DFT results

Task: estimate the r2SCAN result for Nb on La's site in rhombohedral LaAlO3 (R-3c).
Answer: Nb–O nearest-neighbour bond length for charge -1 2.13 Å and Nb off-site displacement, q = -1 0.84 Å